Computed values

According to r2SCAN meta-GGA, GaAlO3 (space group No. 161) has a density of 5.32 g/cc and a crystal binding energy relative to isolated atoms of 5.67 eV/atom.